crystal	case	theory	remark	result
Ru replacing Ni at the Σ5 (310) symmetric tilt boundary about [001] in fluorite-structured NiSi2	one segregated atom for every 0.92 nm² of boundary	DFT-r2SCAN	not checked against measurements	segregation energy from a substitutional site in bulk NiSi2 (negative if bound) (most stable site) 0.04 eV
Cu substituting for Si at the coincidence interface of Si-terminated NiSi2(111) with N-terminated TiN(111)	substituting on the most open Si site, one solute atom per 0.88 nm², matched at 7:12 surface cells, rotated by 10.9°, TiN strained by -2.8% and -2.8%	DFT-r2SCAN	not checked against measurements; an idealized interface, with no sites tried inside the TiN	segregation energy from a substitutional site in bulk NiSi2 (negative if bound) 1.27 eV
P substituting for Ni at the coincidence interface of Si-terminated NiSi2(111) with Ta-terminated WC-type TaN(0001)	one solute atom per 0.88 nm², matched at 7:12 surface cells, rotated by 10.9°, TaN strained by -1% and -1%	RPBE	not checked against measurements; an idealized interface, with no sites tried inside the TaN; the solute relaxes over 1 Å off that site	segregation energy from a substitutional site in bulk NiSi2 (negative if bound) (most stable site) -1.43 eV